{"formula": "Ga4PAsBiSb", "sg": "Cm", "case": "1 + 1 superlattice", "xc": "r2SCAN", "V/N [Å³ per atom]": 25.8}
{"formula": "Li4Ag2BiSb", "sg": "P-4m2", "case": "1 + 1 superlattice", "xc": "PBEsol", "V/N [Å³ per atom]": 18.2}